crystal, space group, system, theory, remark, result
H interstitial near the Ge(110) interface with GeO₂, -, "1.3 Å inside a-GeO₂ from interface 2, O coordination number 1 (q = +1) and 1 (q = -1)", HISS, "one site in one model; its rebonding leaves an atom further out short of a bond; the H stays a proton, with its electrons on the stack's own atoms; its depth differs with its charge; the same calculation in HSE06 missed its lab check", effective correlation energy U for defect charge q = 0 -0.32 eV
transition state for the gas-phase protolysis reaction WBr₅ + H₂O₂ → W(OOH)Br₄ + HBr, -, reaction path with 2S+1 = 2, ωB97X-D3(BJ), -, forming H–Br bond length 1.55 Å; H–Br Mayer bond order (forming bond) 0.71
m-zirconia, -, "gold atom occupying a zirconium lattice site (AuZr), charge +2, spin 1/2, about C1 symmetry, nucleus: O with 1 Au at 2.04 Å and 3 Zr at 2.19 to 2.42 Å, 2.71 Å from the atom with the most spin", r2SCAN on HSE06 geometries, -, CQ(¹⁷O) -8.04 MHz; integrated spin magnetization in the atom's Voronoi volume 0.027 electrons
zinc-blende GeSi, -, "gold atom occupying a germanium lattice site (AuGe), ordered model, q = +1, n_def = 1×10²⁰ cm⁻³, without phonon-carrier scattering", HSE06 (partly with r2SCAN force constants) + T-matrix and Boltzmann transport, "the same calculation in r2SCAN missed its lab check on dopants that give free carriers; rough, as its electronic state depends on the k-points; the real, disordered material conducts heat much less well; rough, as an atom is too loosely held to be harmonic; the force constants are rough", LTC at 300 K with the defect modelled solely by its mass difference ΔM 48.8 W m⁻¹ K⁻¹; κ_lat at 300 K with the defect modeled as a pure force-constant perturbation 23.1 W m⁻¹ K⁻¹
a single Al adatom on Ta(110) under 1.5% of biaxial tension, -, -, r2SCAN+rVV10, this method missed its lab check on metal adatoms, energy change on adsorbing an isolated atom on the surface (negative if bound) -4.050 eV
NiSi, Pnma, "Sb on Ni's site, rich limits set by the pure elements or spontaneous vacancies, ignoring other compounds", r2SCAN meta-GGA, not checked against measurements, heat of solution of bulk antimony at the Ni-rich limit 5.19 eV; heat of solution of bulk antimony at the Si-rich limit 4.25 eV
"a-SiOₓ (x = 1.5, Si₄₄O₆₆ model)", -, "reaction Si-O + NH3 → Si-NH2 + H-O of one molecule with one Si-O bond, for one 1.63 Å bond between the attacked Si (bound to 3 O, 1 Si) and the leaving O (bound to 2 Si, bond angle 157°), selected for a low-energy transition state", r2SCAN on r2SCAN+rVV10 geometries, the same calculation in r2SCAN+rVV10 missed its lab check on reaction energies; the glass is a bond-switching model, "ΔE_rxn (vs. free molecule + empty glass, negative = favourable) 0.82 eV"
a-SiO₂ with 4.1 surface OH sites per nm², -, "band of the bend of OH bonded to Si (one mode per cell) at the reacting site after the step O-H* + O-SiMe2(NMe2)* → (O)2SiMe2* + HNMe2 (earlier: SiMe2(NMe2)2 binds at O-H and loses NMe2 as HNMe2), computational cell 1.5 nm² in area", r2SCAN+rVV10, "one small patch, and a learned potential made the glass; the product may have lower forms", relative contribution of the named vibration to the band 62 %
InP, F-43m, "Ga on In's site at the P core of the 30° Shockley partial, Burgers vector 1/6⟨112⟩, line along ⟨110⟩, glide plane (111), core structure: glide set, with its core atoms paired along the line, one defect per 16.7 Å of line", HSE06 on r2SCAN geometries, the same calculation in r2SCAN missed its lab check in Si, binding energy to the dislocation in charge state 0 (positive = attractive) 0.14 eV
surface reaction WOCl₄(a) → WOCl₃(a) + Cl(a) on the Si termination of tetragonal WSi₂(112) in the presence of 6.4 preadsorbed Cl atoms per nm², -, slab area 1.24 × 10⁻¹⁴ cm² per cell, harmonic transition-state theory on optB88-vdW//rev-vdW-DF2, "the same calculation in rev-vdW-DF2 missed its lab check on clean surfaces' barriers; the surface itself rearranges; the layer has a lower arrangement that the search missed; may include a further rebuilding of the surface; only an estimate, as no saddle converged; may be too fast, as any rise to the separated fragments isn't counted", "200 °C forward rate constant, log10(k/s⁻¹) 5.4; 300 °C forward rate constant, log10(k/s⁻¹) 6.7; 400 °C forward rate constant, log10(k/s⁻¹) 7.7"
third transition state in the aqueous cleavage of the Zr-O bond of ZrF3-OSi(OH)3 (a cluster model of a silicate of Zr) by H3PO4, -, "3 further explicit waters, etchant at 1 mol/L, a path on which the metal first binds the new group; at this point: Zr-O breaks", ωB97M-V/SMD//B3LYP-D4, -, bond order (Wiberg) of the Zr–O linkage to the departing fragment 0.09; intrinsic atomic orbital (IAO) charge on the Zr center 1.88 e; intrinsic atomic orbital (IAO) charge of the departing oxygen -0.88 e
amorphous phase of In-Ga-Zn-O with 3:1:1 cation stoichiometry, -, "O atom (bonded to 3 In and 1 Ga; 2.84 Å from the defect) at an O vacancy holding one H (charge -1; as H on metal; the missing O was bonded to 4 In; nearest metals In at 2.2 Å, In at 2.3 Å, In at 2.5 Å, In at 2.6 Å and Ga at 3.5 Å)", r2SCAN meta-GGA, "not checked against measurements; a learned potential made the glass; it may ionize in a larger cell; metals trap two of the electrons, and in HSE06 such forms are almost never as stable as charge +1; without the cell's charged background, about 0.2 eV higher per unit of positive charge; with the core hole its sign may differ", "initial-state O 1s core-level shift (CLS) from the mean O binding energy in the defect-free film 0.80 eV; O 1s BE shift (initial state only, same atom, defective minus pristine) 0.17 eV"
"MoF₅* → MoF₄* + F* on Mo-precovered, Si-terminated tetragonal MoSi₂(112) (19.4 Mo/nm²)", -, slab area 1.24 × 10⁻¹⁴ cm² per cell, optB88-vdW//rev-vdW-DF2, "the same calculation in rev-vdW-DF2 missed its lab check on clean surfaces' barriers; the surface itself rearranges; an adsorbed state may be short-lived; it may split as it lands; the barrier may be far too high, as the top wasn't joined to the reactant; no saddle, as the path falls straight to the products; further bonds break past the saddle", peak energy of the proposed reaction pathway with respect to the adsorbed reactant 0.53 eV
amorphous indium-gallium oxide (1:2 In:Ga), -, "O atom (neighbours Ga at 1.82 Å (which has 4 O), Ga at 1.87 Å (4 O), In at 2.14 Å (5 O)), defect-free quenched configuration #7, spectral broadening 1 eV, measured ZnO peak used as the energy calibration standard", r2SCAN with half a core hole, not checked against measurements; a learned potential made the glass, O K-edge absorption intensity at the top of peak 1 of 2 (as a cross section) 1.11 Mb; O K-edge XAS peak cross-section (peak 2 of 2) 1.19 Mb
an O dangling bond (backed by two Al) near the interface of amorphous Al2O3 on monolayer MoS2, -, "1.2 Å into the amorphous Al2O3 from interface 1, total charge 0, reaction: O-H → bare O + H on a nearby anion", r2SCAN+rVV10, one path at one site in one model; the end is hardly a minimum; not checked against measurements, backward barrier 0.02 eV; reaction energy 0.09 eV
"chlorinated α-Al2O3(0001), with 5.1 terminal Cl and 5.1 bridging OH per nm²", -, "band of the bend of OH bonded to three Al (mixed with the antisymmetric Al-O stretch of OH bonded to three Al; the lower in wavenumber of 2 such; 7 modes per cell), computational cell 1.4 nm² in area", r2SCAN+rVV10, "such values missed their lab check in r2SCAN+rVV10; less sure, as it couples to atoms that were held", mean harmonic wavenumber weighted by IR intensity 705 cm⁻¹; harmonic frequency ω of the deuterated analog (D for H) 623 cm⁻¹